DFT results

BaTaNbO6 (Cm); mTASK (remark: doubtful); direction-averaged hole mass mh (harmonic mean): 1.319 m_0